According to HSE06, Cr on the Mg site in rock-salt magnesia (charge 0, spin 2, about D4h symmetry, nucleus: O with 1 Cr at 2.07 Å and 5 Mg at 2.12 to 2.13 Å, 2.07 Å from the atom with the most spin, mean of 2 alike) has an isotropic ¹⁷O hyperfine constant A$_{iso}$ of 1.31 MHz, a uniaxial hyperfine constant b of the oxygen-17 nucleus (A∥ = a + 2b) of 0.79 MHz, a ¹⁷O NQCC of -1.19 MHz, an asymmetry parameter η of 0.00, a spin density integrated over the atom's Voronoi cell of 0.034 electrons and a s-orbital spin population in the atom's PAW sphere of -0.001 electrons.
According to PBEsol on HSE06 geometries, interstitial Li adjacent to Mg on the Hf site in monoclinic hafnium dioxide (P2$_1$/c) (charge 0, spin 1/2, about C1 symmetry, nucleus: O with 3 Hf at 2.03 to 2.15 Å, 2.83 Å from the atom with the most spin) (remark: this charge is never the stable one) has an isotropic ¹⁷O hyperfine constant A$_{iso}$ of -3.83 MHz, a uniaxial hyperfine constant b of the oxygen-17 nucleus (A∥ = a + 2b) of -9.36 MHz, a ¹⁷O NQCC of -1.01 MHz and a spin density integrated over the atom's Voronoi cell of 0.059 electrons.
At the PBEsol on HSE06 geometries level, F on O's site next to Y on Al's site in α-Al2O3 (R-3c) (charge 0, spin 1/2, about C1 symmetry, nucleus: O with 4 Al at 1.87 to 2.07 Å, 2.97 Å from the atom with the most spin) (remark: this charge is never the stable one) shows an isotropic ¹⁷O hyperfine constant A$_{iso}$ of -73.7 MHz, a uniaxial hyperfine constant b of the oxygen-17 nucleus (A∥ = a + 2b) of -4.07 MHz, a ¹⁷O NQCC of 2.02 MHz and a spin density integrated over the atom's Voronoi cell of 0.044 electrons.
According to PBEsol on HSE06 geometries, S on O's site next to a vacancy of Si in alpha-quartz SiO2 (P3221) (charge -1, spin 1/2, about C1 symmetry, nucleus: O with 2 Si at 1.61 to 1.80 Å, part of the defect, 2.74 Å from the atom with the most spin) (remark: this charge is never the stable one) has an isotropic ¹⁷O hyperfine constant A$_{iso}$ of 1.99 MHz, a uniaxial hyperfine constant b of the oxygen-17 nucleus (A∥ = a + 2b) of -0.85 MHz, a ¹⁷O NQCC of -6.30 MHz and a spin density integrated over the atom's Voronoi cell of 0.003 electrons.
At the HSE06 level, Pt on the Zr site in monoclinic zirconium oxide (P2$_1$/c) (charge -1, spin 1/2, about C1 symmetry, nucleus: O with 1 Pt at 1.98 Å and 2 Zr at 2.02 to 2.15 Å, 1.98 Å from the atom with the most spin) (remark: this charge is never the stable one) shows an isotropic ¹⁷O hyperfine constant A$_{iso}$ of -7.96 MHz, a uniaxial hyperfine constant b of the oxygen-17 nucleus (A∥ = a + 2b) of -2.13 MHz, a ¹⁷O NQCC of -5.72 MHz, an asymmetry parameter η of 0.19, a spin density integrated over the atom's Voronoi cell of 0.011 electrons and a s-orbital spin population in the atom's PAW sphere of 0.001 electrons.
According to HSE06, Ga on the Hf site adjacent to F on the O site in HfZrO$_4$ (hafnium zirconate) (Pc) (polar orthorhombic phase, Hf and Zr in alternate (001) planes, charge -1, spin 1/2, on the O site with 2 Hf and 1 Zr at a mean 2.11 Å, about C1 symmetry, nucleus: O with 1 Ga at 2.00 Å and 2 Zr at 2.01 to 2.12 Å, 2.0 Å from the atom with the most spin) (remark: this charge is never the stable one) has an isotropic ¹⁷O hyperfine constant A$_{iso}$ of -53.4 MHz, a uniaxial hyperfine constant b of the oxygen-17 nucleus (A∥ = a + 2b) of -6.03 MHz, a ¹⁷O NQCC of -2.38 MHz, an asymmetry parameter η of 0.61, a spin density integrated over the atom's Voronoi cell of 0.045 electrons and a s-orbital spin population in the atom's PAW sphere of 0.006 electrons.
According to PBEsol on HSE06 geometries, N on O's site next to Zn on Ga's site in β-Ga2O3 (C2/m) (charge +3, spin 1/2, on the Ga site with 4 O at a mean 1.84 Å and the O site with 3 Ga at a mean 1.91 Å, about Cs symmetry, nucleus: O with 3 Ga at 1.78 to 1.99 Å, 4.22 Å from the atom with the most spin, mean of 2 alike) has an isotropic ¹⁷O hyperfine constant A$_{iso}$ of -3.07 MHz, a uniaxial hyperfine constant b of the oxygen-17 nucleus (A∥ = a + 2b) of -1.37 MHz, a ¹⁷O NQCC of 6.73 MHz and a spin density integrated over the atom's Voronoi cell of 0.008 electrons.
According to PBEsol on HSE06 geometries, a vacancy on the O sublattice adjacent to Mg on the Ti site in rutile (titania) (charge +1, spin 1/2, about C1 symmetry, nucleus: O with 3 Ti at 1.92 to 2.10 Å, 2.59 Å from the atom with the most spin) (remark: this charge is never the stable one) has an isotropic ¹⁷O hyperfine constant A$_{iso}$ of -6.50 MHz, a uniaxial hyperfine constant b of the oxygen-17 nucleus (A∥ = a + 2b) of -10.4 MHz and a spin density integrated over the atom's Voronoi cell of 0.066 electrons.